monoclinic gallium oxide, Pt$_\text{Ga}$, octahedral Ga site, charge +1 by DFT-r2SCAN -> Pt–O distance to the 4 nearest O neighbors 2.01 angstrom, Pt–O bond-stretching force constant (4 nearest O neighbours) 13.5 eV/Å², platinum–oxygen separation for the 5th to 6th closest neighbouring oxygen atoms 2.04 angstrom, bond-stretching force constant k between Pt and its 5th through 6th closest O atoms 10.9 eV/Å²